Q: What does r2SCANh give for InRe3Se4Br2 (space group P-1)?
A: The Eg (r2SCANh) is 1.90 eV.

Task: estimate the r²SCAN result for the cesium manganese iron arsenide Cs₄Mn₅Fe₃As₈ (space group C222, #21).
Answer: largest local moment 3.99 μ_B, magnetic polarization J 0.00 T, magnitude of the spin polarization at the Fermi level 19 % and energy gain of the FM state over the most stable alternative spin configuration -341 meV per magnetic atom

Task: estimate the optB86b-vdW result for RhO(OH) (rhodium oxyhydroxide) (space group Pmn2₁, #31).
Answer: enthalpy of formation -0.98 eV atom⁻¹

Task: estimate the LAK result for Li3AlP2 (space group Ibam).
Answer: enthalpy of formation -0.85 eV atom⁻¹